Computed values

r2SCAN predicts that the Mg₅ZrPd₆ (100) surface [Immm] has a work function Φ of 4.09 eV.

r2SCAN gives the Hf₂Be₂In (210) surface [P4/mbm] a work function Φ of 4.55 eV.

r2SCAN+rVV10 predicts that the (10-14) surface of La2GeS [R-3m] has a work function Φ of 3.41 eV.

r2SCAN gives the (105) surface of TmNi2Ge2 [I4/mmm] (no spin) a work function Φ of 4.15 eV.